According to r2SCAN+rVV10, a surface Cu atom (bonded to H and 9 Cu; 0.1 Å above the adsorbate-free surface's top heavy atom; one of 3 alike) beside the adsorbed product of the step Et* → CH2=CH2* + H* (earlier: Et is adsorbed alone) on clean Cu(111) surface (θ = 1.14 nm⁻²) (remark: the product may have lower forms) has a bond length Cu-H of 1.73 Å, a shortest bond length Cu-Cu of 2.49 Å and a longest bond length Cu-Cu of 2.56 Å.